Calculated properties

YSc4InN6 (C2/m), +2.4% biaxial strain in the (001) plane
functional: r2SCAN meta-GGA
lattice constant a: 5.762 Å
lattice constant b: 10.06 Å
lattice constant c: 5.579 Å
density: 5.106 g/cm³
mean distance to the nearest neighbour: 2.266 Å
shortest distance from Y to its first shell of neighbours: 2.334 Å

NbWO4 (P-6m2), +1% biaxial strain in the (0001) plane
functional: PBE+D3(BJ)
lattice constant a: 2.920 Å
lattice constant c: 9.815 Å
density: 7.804 g/cm³
mean distance to the nearest neighbour: 2.068 Å
shortest distance from W to its first shell of neighbours: 2.071 Å
longest distance from W to its first shell of neighbours: 2.071 Å

hexagonal ZrTaNb2N4 (P-6m2, no. 187)
functional: r2SCAN meta-GGA
lattice constant a: 3.008 Å
lattice constant c: 11.18 Å
density: 9.742 g/cm³
mean distance to the nearest neighbour: 2.209 Å
shortest distance from Ta to its first shell of neighbours: 2.217 Å
longest distance from Ta to its first shell of neighbours: 2.217 Å

SnGe3S2Se2 (Pm), +0.8% biaxial strain in the (001) plane
functional: rVV10
lattice constant a: 4.499 Å
lattice constant b: 3.952 Å
lattice constant c: 11.16 Å
density: 4.677 g/cm³
mean distance to the nearest neighbour: 2.537 Å
shortest distance from Sn to its first shell of neighbours: 2.696 Å

Pt2GeSi (P4/mmm), at 4 GPa
functional: DFT (PBE)
lattice constant a: 2.998 Å
density: 13.26 g/cm³
mean distance to the nearest neighbour: 2.646 Å
shortest distance from Pt to its first shell of neighbours: 2.560 Å
change in volume: -3.041 %

trigonal HgS (P3121, no. 152), pressure: 1 GPa
functional: DFT (PBEsol)
lattice constant a: 3.856 Å
lattice constant c: 9.456 Å
density: 9.519 g/cm³
mean distance to the nearest neighbour: 2.659 Å
shortest distance from Hg to its first shell of neighbours: 2.659 Å
longest distance from Hg to its first shell of neighbours: 2.837 Å
expt.: HgS (cinnabar, P3121) at ambient pressure: density 8.19 g/cm³; HgS (α, cinnabar, P3121) at ambient pressure: a = 4.149, c = 9.495 Å

orthorhombic PbSnSTe (Pmm2, no. 25), -0.5% (001) biaxial strain
functional: DFT-LDA
lattice constant a: 4.240 Å
lattice constant b: 6.039 Å
lattice constant c: 4.528 Å
density: 6.956 g/cm³
mean distance to the nearest neighbour: 2.876 Å
shortest distance from S to its first shell of neighbours: 2.716 Å

monoclinic InS (C2/m, no. 12), -1% (001) biaxial strain
functional: PBE+D3(BJ)
lattice constant a: 11.57 Å
lattice constant b: 3.933 Å
lattice constant c: 4.341 Å
density: 5.289 g/cm³
mean distance to the nearest neighbour: 2.552 Å
shortest distance from In to its first shell of neighbours: 2.552 Å
expt.: unstrained InS (orthorhombic, Pnnm): density 5.2 g/cm³ (298 K)

cubic ordered K1.5Li0.5O (Pn-3m, no. 224)
functional: r2SCAN meta-GGA
lattice constant a: 6.131 Å
density: 2.251 g/cm³
mean distance to the nearest neighbour: 2.655 Å
shortest distance from Li to its first shell of neighbours: 2.655 Å
longest distance from Li to its first shell of neighbours: 2.655 Å

monoclinic AlIn2GaN2As2 (P2, no. 3), +1.6% uniaxial strain parallel to [010]
functional: DFT (PBE)
lattice constant a: 5.278 Å
lattice constant b: 5.436 Å
lattice constant c: 5.365 Å
density: 5.440 g/cm³
mean distance to the nearest neighbour: 2.184 Å
shortest distance from In to its first shell of neighbours: 2.323 Å

cubic HfTa3C4 (Pm-3m, no. 221), +3% (111) biaxial strain
functional: DFT (PBE)
lattice constant a: 4.575 Å
density: 13.36 g/cm³
mean distance to the nearest neighbour: 2.288 Å
shortest distance from Hf to its first shell of neighbours: 2.288 Å
longest distance from Hf to its first shell of neighbours: 2.288 Å
strain normal to the (111) plane: -1.951 %

YBiAlN3 (Imm2), at 4 GPa
functional: DFT (PBEsol)
lattice constant a: 3.218 Å
lattice constant b: 4.810 Å
lattice constant c: 10.00 Å
density: 7.872 g/cm³
mean distance to the nearest neighbour: 2.184 Å
mean distance from the Bi site to its 6 nearest neighbours: 2.475 Å

tetragonal NaAsTe2 (P4/mbm, no. 127)
functional: DFT (PBEsol)
lattice constant a: 7.619 Å
lattice constant c: 3.655 Å
density: 5.528 g/cm³
mean distance to the nearest neighbour: 2.917 Å
shortest distance from As to its first shell of neighbours: 2.787 Å
longest distance from As to its first shell of neighbours: 2.787 Å

BaCaTi2O6 (P4/mmm)
functional: DFT (PBEsol)
lattice constant a: 3.918 Å
lattice constant c: 7.817 Å
density: 5.109 g/cm³
mean distance to the nearest neighbour: 2.099 Å

orthorhombic AlBNSb (Pmm2, no. 25), pressure: 1.5 GPa
functional: PBE+D3(BJ)
lattice constant a: 2.830 Å
lattice constant b: 5.365 Å
lattice constant c: 7.975 Å
density: 4.760 g/cm³
mean distance to the nearest neighbour: 1.765 Å
shortest distance from B to its first shell of neighbours: 1.336 Å

rhombohedral Bi
functional: DFT (PBEsol)
lattice constant a: 4.526 Å
lattice constant c: 11.64 Å
density: 10.08 g/cm³
mean distance to the nearest neighbour: 3.079 Å
expt.: a = 4.547, c = 11.861 Å (hexagonal axes, polycrystal, phase in warm-pressed Si-Pb-Bi compact, X-ray diffraction), density 9.8 g/cm³ (rhombohedral, 298 K)

cubic Mo6PtAl (Pm-3, no. 200)
functional: DFT (PBEsol)
lattice constant a: 4.943 Å
density: 10.97 g/cm³
mean distance to the nearest neighbour: 2.514 Å

orthorhombic ordered Cd0.5Hg0.5Te (Pmn21, no. 31)
functional: DFT (PBEsol)
lattice constant a: 4.595 Å
lattice constant b: 7.950 Å
lattice constant c: 7.546 Å
density: 6.846 g/cm³
mean distance to the nearest neighbour: 2.815 Å

tetragonal CoNi3 (I4/mmm, no. 139), +2% uniaxial strain parallel to [001]
functional: DFT (PBEsol)
lattice constant a: 3.436 Å
lattice constant c: 7.113 Å
density: 9.292 g/cm³
mean distance to the nearest neighbour: 2.430 Å
shortest distance from Co to its first shell of neighbours: 2.430 Å
longest distance from Co to its first shell of neighbours: 2.473 Å

HfZr2O6 (P-3m1)
functional: DFT (PBE)
lattice constant a: 3.606 Å
lattice constant c: 8.834 Å
density: 7.627 g/cm³
mean distance to the nearest neighbour: 2.206 Å

monoclinic ordered Si2.5Ge0.5N4 (Cc, no. 9), +1% (001) biaxial strain
functional: r2SCAN meta-GGA
lattice constant a: 7.883 Å
lattice constant b: 13.70 Å
lattice constant c: 5.645 Å
density: 3.543 g/cm³
mean distance to the nearest neighbour: 1.741 Å
shortest distance from N to its first shell of neighbours: 1.719 Å

orthorhombic ordered InP0.5As0.5 (Pmn21, no. 31), -1% uniaxial strain parallel to [100]
functional: DFT (PBE)
lattice constant a: 4.240 Å
lattice constant b: 8.586 Å
lattice constant c: 6.083 Å
density: 5.031 g/cm³
mean distance to the nearest neighbour: 2.597 Å
shortest distance from In to its first shell of neighbours: 2.578 Å

cubic ZrAs (Fm-3m, no. 225)
functional: DFT (PBEsol)
lattice constant a: 5.406 Å
density: 6.984 g/cm³
mean distance to the nearest neighbour: 2.703 Å
expt.: a = 5.434 Å (B1)

hexagonal close-packed La, -2.4% uniaxial strain parallel to [11-20]
functional: DFT (PBEsol)
lattice constant a: 3.636 Å
lattice constant c: 6.020 Å
density: 6.775 g/cm³
mean transverse strain: 0.594 %
expt.: unstrained La (hexagonal, P63/mmc): density 6.15 g/cm³